Task: estimate the LDA result for CsCl-type RhAl.
Answer: elastic stiffness constant C$_{44}$ 124.0 GPa, ν (Hill average) 0.302, polycrystalline P-wave velocity 6.593 km s⁻¹, transverse acoustic velocity v$_{T}$ in polycrystalline form 3.514 km s⁻¹ and Debye characteristic temperature from elastic data 499.1 K